DFT results

- ordered Mg$_{0.75}$Zn$_{0.25}$O [I4/mmm, tetragonal]: r²SCAN magnetic moment 0.00 μB/atom
- Rb2ScInO4 [P2/m]: r²SCAN ionisation energy of a hydrogen-like donor 34.08 meV, effective Bohr radius of a hydrogenic donor 14.7 Å, ε$_{static}$ (point-charge screening) 14.3
- Ni$_2$In$_3$ [P-3m1, trigonal], (11-20)-oriented surface: RPBE energy of hydrogen adsorption with the revised Perdew–Burke–Ernzerhof (RPBE) functional -0.20 eV, E$_{ads}$ of CO (RPBE) -1.17 eV, RPBE adsorption energy difference ΔE_H − ΔE_CO 0.97 eV
- ZnTe with P impurities at 10^17.62 cm⁻³, grown at 1000 °C under conditions corresponding to 0.31 on a scale from anion-poor (0) to anion-rich (1): HSE (33% exact exchange) acceptor level measured from the valence-band edge 0.0447 eV
- ZnTe grown at 1000 °C with anion share 0.8, incorporating 11% ZnSe and 10^17.3 lithium atoms per cm³: VASP (PBEsol with hybrid band edges) log10 of the hole concentration in cm⁻³ 17.60, acceptor level measured from the valence-band edge 0.0488 eV, base-10 logarithm of the equilibrium solubility in cm⁻³ 21.06, supersaturation expressed as a chemical potential difference -0.908 eV
- BaLa$_2$Au$_3$Ge$_3$ [P-6m2, hexagonal]: PBE calculated E$_{gap}$ 0.00 eV
- Si: the Si(001) surface with 1 Br, 1 Cl and 2 H added, structure 2938a1: r²SCAN energy relative to the initial configuration -1.72 eV
- LaRhSb [Pnma, orthorhombic]: r2SCAN+rVV10 E$_f$ -1.10 eV/atom